Simulation summary

| Crystal | Space group | Case | experimental value | Theory | Remark | Result |
|---|---|---|---|---|---|---|
| InGa2P2As | Imm2 | (100) surface, 6.1 Å film | - | HSE06@PBE | - | ionization energy 5.56 eV |
| FePdPb4 | I422 | - | - | DFT (PBE) | - | density of states within about 0.4 eV of the Fermi level 0.751 states/eV per atom; spin polarisation near the Fermi level -40.00 %; largest spin moment on one atom 2.563 μB |
| ZrSnS2TeSe | - | two-dimensional structure | - | MACE-MPA-0 (machine-learned potential) | - | energy of mixing from ZrSnS2Se2 and ZrSnS2Te2 as such sheets 12.01 meV/atom |
| ZnSiN2 | R3m, No. 160 | (11-20) surface plane, 7.6 Å thin film | - | HSE06@PBE | - | theoretical band gap 2.48 eV |
| Sn4S5Se3 | P3m1, No. 156 | Sb atom occupying a Sn lattice site (site 2 of 4), 1-in-12 replacement | - | PBE+D3(BJ) | - | lattice constant a 3.734 Å; lattice constant c 23.58 Å; mean distance from the doped site to its 6 nearest neighbours 2.655 Å; change in volume per atom -0.030 % |
| L21 NbRu2Al | - | (1 1 0) surface plane, 8.6 Å thin film | - | DFT (r2SCAN) | doubtful: it includes the strain energy of another functional's geometry | surface energy 2.77 J/m² |
| NbSiC2 | Pm, No. 6 | - | - | DFT (r2SCAN) | - | density of states within about 0.4 eV of the Fermi level 0.290 states/eV per atom |
| PbSb2O3S3 | Cm, No. 8 | - | - | DFT (r2SCAN) | - | volume 19.1 Å³ per atom |
| NbAs2 | I4/mmm, No. 139 | Ti atom occupying a Nb lattice site, doped with 20% titanium | - | DFT (r2SCAN) | - | density of states within about 0.4 eV of the Fermi level 0.461 states/eV per atom |
| Mg5ZnO6 | Cmmm, No. 65 | Sb atom occupying a Mg lattice site (site 2 of 3), 1-in-10 replacement | - | DFT (PBEsol) | - | substitution energy 7.58 eV |
| Bh-ordered CoPt | - | (11-20) surface plane, 9.4 Å thin film | bulk CoPt (phase not stated): band gap = 0 eV (metallic, no gap) | DFT (PBE) | - | theoretical band gap 0.00 eV |
| ZrTiSe3Te | Pm, No. 6 | two-dimensional structure, 1 monolayer | - | r2SCAN+D3(BJ) | doubtful: differences from other cells or methods may come from unequal k-meshes, smearings or other settings | density of states within about 0.2 eV of the Fermi level 0.159 states/eV per atom |
| PdSe2 | Pa-3, No. 205 | (0 0 1) surface plane, 12.5 Å thin film | - | DFT (PBEsol) | - | density of states within about 0.2 eV of the Fermi level 0.463 states/eV per atom |
| InP | - | Se atom occupying a P lattice site, 1-in-16 replacement | - | PET-OMat-S+D3(BJ) (machine-learned potential) | - | substitution energy -0.51 eV |
| γ-TiCu | P4/nmm, No. 129 | (0 0 1) surface plane, 11.8 Å thin film | - | DFT (PBE) | - | density of states within about 0.2 eV of the Fermi level 1.147 states/eV per atom |
| Nb2Mo3W | P3m1, No. 156 | - | - | DFT (PBEsol) | - | density of states within about 0.4 eV of the Fermi level 0.564 states/eV per atom |
| HfZrTiN3 | Imm2, No. 44 | neutral Hf monovacancy, 30-atom cell, μi = μi(pure element) | - | PET-OMAD-S (machine-learned potential) | - | formation energy 3.16 eV |
| C54 TiSi2 | Fddd, No. 70 | (0 0 1) surface plane, 4.2 Å thin film | TiSi2 (Fddd): work function = 4 eV (approximate mid-value of reported values) | DFT (r2SCAN) | - | work function 3.86 eV |
| wurtzite GaAs | P63mc, No. 186 | (10-10) surface plane, 6.9 Å thin film | GaAs (zinc-blende, F-43m): surface energy = 0.86 J/m² ((110) face) | DFT (r2SCAN) | - | surface energy 0.60 J/m² |
| InGa5Al2N8 | I-4m2, No. 119 | neutral Li interstitial, 32-atom cell, μi = μi(pure element) | - | WC | doubtful: it includes the strain energy of another functional's geometry | formation energy 1.95 eV |
| B32 LiCd | - | (1 1 1) surface plane, 15.3 Å thin film | - | DFT (PBEsol) | - | work function 3.93 eV |
| SnGeSi | P3m1, No. 156 | Ga atom occupying a Sn lattice site (next to 4 Si), 1-in-8 replacement | - | DFT (LDA) | - | density of states within about 0.4 eV of the Fermi level 0.130 states/eV per atom |
| KFe2As2 | I4/mmm, No. 139 | (1 0 1) surface plane, 7.2 Å thin film | - | PET-OMat-S (machine-learned potential) | - | surface energy 0.80 J/m² |
| IrAgSi2 | Pmn21, No. 31 | Co atom occupying an Ir lattice site, doped with 25% cobalt | - | DFT (PBEsol) | - | density of states within about 0.4 eV of the Fermi level 0.371 states/eV per atom |